Calculated properties

HSE06 run on monoclinic ZrO2 in P21/c, Cl on O's site next to interstitial H, charge -1, spin 1/2, on the O site with 3 Zr at a mean 2.09 Å, about C1 symmetry, nucleus: Zr with 7 O at 2.05 to 2.34 Å and 1 Cl at 3.28 Å, 4.02 Å from the atom with the most spin (remark: not checked against measurements; the sign means little, as η is near 1) finished: quadrupole coupling eQVzz/h of ⁹¹Zr = -28.4 MHz, field-gradient asymmetry η = 0.96